HSE06-D3(BJ)//r2SCAN+rVV10 predicts that the reaction AsH3(g) → AsH2* + H* (dissociative adsorption) at the two atoms of the upper terrace's last dimer (bare Si and bare Si) on otherwise H-covered Si(001)-2×1 with rebonded SB steps (4.73 nm² cell) (remark: not checked against measurements) has an adsorption energy before reaction (negative if bound) of -0.81 eV and a reaction energy from separated reactants to product of -2.57 eV.